Simulation summary

monoclinic HfO2 (P21/c), Ca on Hf's site next to interstitial Li, charge -1, atom: Ca with 7 O at 2.22 to 2.41 Å and 1 Li at 2.33 Å, part of the defect
functional: HSE06 ΔSCF on r2SCAN geometries
remark: such values missed their lab check, which had only other elements
core-level Ca 2p binding-energy shift (relative to Ca on Hf's site at charge -2): 0.25 eV

α-Al2O3 (R-3c), Ca on Al's site next to Y on Al's site, charge -1, atom: Ca with 6 O at 2.06 to 2.34 Å, part of the defect
functional: r2SCAN ΔSCF
remark: such values missed their lab check, which had only other elements
core-level Ca 2p binding-energy shift (relative to Ca on Al's site at charge -1): 0.08 eV
initial-state part of the Ca 2p shift (relative to Ca on Al's site at charge -1): 0.11 eV
final-state (screening) part of the Ca 2p shift (relative to Ca on Al's site at charge -1): -0.03 eV